First-principles data

- Na2ZrF6 [P-62m]: DFT (r2SCAN) bulk modulus 70 GPa
- Y6Ni9Zn14 [Fm-3m, No. 225]: DFT (r2SCAN) net magnetic moment 0.0 μB/atom
- V3WB4 [Pmm2]: DFT-PBE formation energy -0.8 eV/atom
- TbMgCu [P-62m, No. 189]: DFT-PBE bulk modulus 59 GPa
- BaLaFe3O7 [Cmm2]: r²SCAN+U calculated least direct gap 2.97 eV
- YFe4Ge2 [Pnnm, No. 58]: DFT-PBE net magnetic moment 0.0 μB/atom
- TlSn2IrS6 [P63/mcm]: DFT (r2SCAN) volume 28 Å³/atom
- Th2ICl7 [C2, No. 5]: r²SCAN+rVV10 net magnetic moment 0.0 μB/atom
- Ra2NdBiO6 [R-3m, No. 166]: DFT (r2SCAN) (remark: 4f levels left out) calculated least direct gap 2.56 eV
- MgTi2O4 [R3m, No. 160]: DFT (r2SCAN) formation energy -3.1 eV/atom
- BiRhO4 [I4_1md, No. 109]: DFT (r2SCAN) volume 12 Å³/atom
- Cs2LiAsO4 [Cmc2_1, No. 36]: DFT-PBE net magnetic moment 0.0 μB/atom
- CaNpIr3In [P-3m1]: DFT (r2SCAN) volume 19 Å³/atom
- cadmium metaborate (CdB2O4) [P2_1/c, No. 14]: DD-r²SCANH with spin-orbit coupling excess of the least direct gap over the band gap by DD-r2SCANH 0.01 eV
- Cs2AgCuF6 [P4_2/mnm, No. 136]: DFT (r2SCAN) volume 17 Å³/atom
- LiAuI4 [P2_1/c, No. 14]: HSE06+D3 formation energy -0.5 eV/atom